Calculated properties

DD-RSH-CAM run on zinc-blende aluminium antimonide, As replacing Al (As_Al) (remark: spin-orbit coupling matters here, and is left out) finished: (0/1+) level relative to the valence band maximum = 0.69 eV, (0/1+) level's depth below the conduction band minimum = 1.11 eV
HSE06 on r2SCAN geometries run on amorphous In-Zn-O with In:Zn = 1:3, Zn atom (bonded to 4 O; 3.63 Å from the defect) at interstitial H (charge -1; as a hydroxyl; nearest metals Zn at 2.3 Å, Zn at 2.4 Å, Zn at 2.5 Å, Zn at 2.7 Å and Zn at 2.9 Å) (remark: such values missed their lab check; a learned potential made the glass; it may ionize in a larger cell; metals trap two of the electrons, and in HSE06 such forms are almost never as stable as charge +1; includes a lasting rearrangement of the glass) finished: C_Q(⁶⁷Zn) = -18.2 MHz